DFT results

Q: What does r²SCAN with HSE06 band edges give for a W atom occupying a Ta lattice site in Al1 Ca1 O5 Ta1 [C2/c, No. 15] (growth conditions most conducive to defect formation) (remark: further charges may be stable)?
A: The defect formation energy with E_F halfway between the VBM and CBM is -0.32 eV.

Task: estimate the r²SCAN with HSE06 band edges result for Ti on Sr's site in Ruddlesden-Popper Sr2TiO4 [I4/mmm] (in the growth that favours it most) (remark: further charges may be stable).
Answer: defect formation energy with E_F halfway between the VBM and CBM -1.56 eV

Q: What does r²SCAN with HSE06 band edges give for an Al atom occupying a Ti lattice site in N2 O3 Ti3 [Cmcm, No. 63] (equilibrated with the material's decomposition phases, lattice site 4c (0, 0.2, 0.25)) (remark: further charges may be stable)?
A: The defect formation energy with E_F halfway between the VBM and CBM is 1.47 eV.

Q: What does r²SCAN with HSE06 band edges give for W on Ta's site in monoclinic RbTaO3 [C2/m] (site 4i at 0.26 0 0.7, in the growth that favours it most)?
A: The defect formation energy with E_F halfway between the VBM and CBM is -0.45 eV.

Q: What does r²SCAN+rVV10 with HSE06 band edges give for a Gd atom occupying a Ge lattice site in Ge8 S1 Se7 [P-1, No. 2] (Wyckoff position 2i (0.33, 0.73, 0.63), at the chemical potential limit that most favours the defect) (remark: further charges may be stable)?
A: The defect formation energy with E_F halfway between the VBM and CBM is 1.36 eV.

Q: What does r²SCAN with HSE06 band edges give for a Mo atom occupying a vanadium lattice site in wolframite-type indium vanadate [P2/c, No. 13] (growth conditions most conducive to defect formation) (remark: further charges may be stable)?
A: The defect formation energy with E_F halfway between the VBM and CBM is -0.96 eV.

Q: What does r²SCAN with HSE06 band edges give for K on Ba's site in Ba2VN3 [Cmce] (site 8f at 0 0.06 0.15, in the growth that favours it most)?
A: The defect formation energy with E_F halfway between the VBM and CBM is 0.36 eV.

Q: What does r²SCAN with HSE06 band edges give for an Al atom occupying a Sn lattice site in nordenskiöldine (CaSn(BO3)2) (growth conditions most conducive to defect formation) (remark: further charges may be stable)?
A: The defect formation energy with E_F halfway between the VBM and CBM is 0.44 eV.

Q: What does r²SCAN with HSE06 band edges give for a Mn atom occupying a Cd lattice site in Cd2 Hg1 O3 [R-3m, No. 166] (assuming phase equilibrium with the bulk decomposition products) (remark: further charges may be stable)?
A: The defect formation energy with E_F halfway between the VBM and CBM is -0.38 eV.

Q: What does r²SCAN with HSE06 band edges give for the Ba self-interstitial in Ba2 Hf1 O4 [I4/mmm, No. 139] (growth conditions most conducive to defect formation)?
A: The defect formation energy with E_F halfway between the VBM and CBM is 1.91 eV.

Q: What does r²SCAN with HSE06 band edges give for an Al atom occupying a Ge lattice site in Ba1 Ga2 Ge2 O8 [P2_1/c, No. 14] (crystallographic site 4e at (0.06, 0.08, 0.74), synthesis conditions most favoring the defect) (remark: further charges may be stable)?
A: The defect formation energy with E_F halfway between the VBM and CBM is 1.20 eV.

Task: estimate the r²SCAN with HSE06 band edges result for a Ge atom occupying a B lattice site in gamma-lithium metaborate (growth conditions most conducive to defect formation).
Answer: defect formation energy with E_F halfway between the VBM and CBM 2.29 eV

Task: estimate the r²SCAN with HSE06 band edges result for a Ti atom occupying a Nb lattice site in Li4 Nb3 O12 Ta1 [R3, No. 146] (Wyckoff position 3a at (0, 0, 0.86), chemical potentials most favourable to the defect).
Answer: defect formation energy with E_F halfway between the VBM and CBM 0.51 eV

Task: estimate the r²SCAN with HSE06 band edges result for a Sn atom occupying an In lattice site in corundum-type indium oxide (growth conditions most conducive to defect formation) (remark: further charges may be stable; Its formation energy is below zero at every Fermi level, so either the crystal takes up this defect in bulk, or a competing phase that would limit it isn't listed).
Answer: defect formation energy with E_F halfway between the VBM and CBM -1.78 eV

Q: What does r²SCAN with HSE06 band edges give for Cl on O's site in Ca2SnO4 [Pbam] (site 4g at 0.23 0.05 0, in the growth that favours it most)?
A: The defect formation energy with E_F halfway between the VBM and CBM is 0.86 eV.

Task: estimate the r²SCAN with HSE06 band edges result for a W atom occupying a Bi lattice site in Bi2 O9 Sr4 [P2_1/c, No. 14] (Wyckoff position 4e at (0.33, 0.51, 0.84), chemical potentials fixed by the host's decomposition products).
Answer: defect formation energy with E_F halfway between the VBM and CBM -0.47 eV